DFT results

Calculations on rhombohedral ordered In₀.₇₅Ga₀.₂₅N (R3̄m, rhombohedral) with r2SCAN yield a ρ of 8.232 g/cm3, a mean nearest-neighbour distance of 2.263 Å, a lattice parameter a of 3.222 Å, a c-axis lattice parameter of 31.65 Å and an average Ga-site bond length (6 nearest neighbors) of 2.193 Å. Calculations on trigonal ScAlGaN₃ (P3m1, trigonal) with PBEsol yield a ρ of 5.266 g/cm3, a mean nearest-neighbour distance of 2.106 Å, a lattice parameter a of 3.023 Å, a c-axis lattice parameter of 7.320 Å and an average Al-site bond length (6 nearest neighbors) of 2.080 Å. With PBEsol, we obtain for rock-salt LaS (Fm3̄m, cubic) (-2% (001) biaxial strain) a ρ of 6.017 g/cm3, a mean nearest-neighbour distance of 2.845 Å, a shortest S–neighbor distance in the first coordination shell of 2.845 Å, a distance from sulfur to the furthest atom in its first coordination sphere of 2.915 Å and a relative change in the (001) interplanar spacing of 0.413 %. Measurements on unstrained LaS (Fm-3m) find a density of 5.61 g/cm³ (x-ray). With PBEsol, we obtain for B1 ScSe (+1.5% axial strain in the [110] direction) a ρ of 5.219 g/cm3, a mean nearest-neighbour distance of 2.696 Å, a shortest Se–neighbor distance in the first coordination shell of 2.696 Å, a distance from selenium to the furthest atom in its first coordination sphere of 2.705 Å and an avg. transverse strain εT of -0.510 %.